At the rev-vdW-DF2 level, substitutional Al at a top-layer Si site of the Si-terminated IrSi(011) surface (axes b < a < c) shows a height of Al relative to the top atomic plane of the clean surface of 0.13 Å, a Δr(Al) relative to the lattice site of 0.17 Å, an Al–Ir nearest-neighbour distance of 2.47 Å, an Al–Si nearest-neighbour distance of 2.62 Å, an Al Bader charge of 1.69 e and a maximum atomic displacement d_max in the host of 0.17 Å.